DFT-PBEsol run on Cd₆S₂Se₃Te (Pm) finished: harmonic mean of the directional hole effective masses = 0.164 m0
BEEF-vdW run on Au₃Sn (Fm-3m) finished: near-Fermi-level density of states (DOS, window half-width ≈ 0.2 eV) = 0.210 states/eV per atom, elastic tensor component C11 = 75.92 GPa, elastic tensor component C12 = 84.51 GPa, elastic tensor component C44 = 16.38 GPa
r²SCAN+SOC run on Sc3Ir2Hg3 (P-62m), on the lattice of Sc3Ir2Ag3 finished: near-Fermi-level density of states (DOS, window half-width ≈ 0.2 eV) = 0.550 states/eV per atom
DFT-PBEsol run on Zr₆C₂N (P-31m) (remark: doubtful: the cell is unstable against strain in DFT) finished: bulk modulus B = 129 GPa
DFT-r2SCAN run on Ta₂Au₂C (R-3m) finished: atomic volume = 15.4 Å³/atom
rev-vdW-DF2 run on WMo₂Se₆ (P-6m2) finished: harmonic mean of the directional hole effective masses = 1.171 m0
SevenNet-l3i5 (machine-learned potential) run on Ti₂FeIr₂PdZnGa (I2₁2₁2₁), uniaxial [100] strain of +1.2% (remark: doubtful: it relaxed to a cell whose proportions differ from the given one's by over 8%) finished: atomic volume = 14.2 Å³/atom
DFT-PBEsol run on Ga₂Al₅N₄Bi₃ (R3m) finished: atomic volume = 17.2 Å³/atom
HISS run on Cu₄Zn₃ (Immm), external pressure of 2.5 GPa finished: atomic volume = 12.5 Å³/atom
DFT-PBEsol run on Ti₃Ag₃Au (Cmmm) finished: near-Fermi-level density of states (DOS, window half-width ≈ 0.4 eV) = 0.635 states/eV per atom, spin polarization around the Fermi energy = 7.87 %, max. atomic spin moment ms = 0.478 Bohr magnetons, relative energy taking the Cmcm atomic ordering with 56% unlike-species pairs as zero = -4.196 meV per atom
SevenNet-l3i5 (machine-learned potential) run on CrMn₂Al₅ (I4/mmm) finished: atomic volume = 13.8 Å³/atom
DFT-HSE06 run on Pb2Cd3SnSe6 (P3m1) finished: calculated band gap = 0.40 eV
SevenNet-0 (machine-learned potential) run on Co7LiCu4 (Pmm2) (remark: without LO-TO splitting) finished: top zone-centre optical mode = 489 cm⁻¹
DFT-r2SCAN run on NiAgCu2 (P2/m), +2% biaxial strain in the (100) plane finished: atomic volume = 13.0 Å³/atom
OFR2 run on NbMoSi (Pnma), at 10 GPa finished: near-Fermi-level density of states (DOS, window half-width ≈ 0.4 eV) = 0.648 states/eV per atom
DFT-PBEsol run on LuSe₂ (Pmmn), uniaxial [100] strain of +1.5% (remark: doubtful: the k-mesh, or the interpolation on it, may be too coarse) finished: E_strained − E_unstrained = 0.577 meV per atom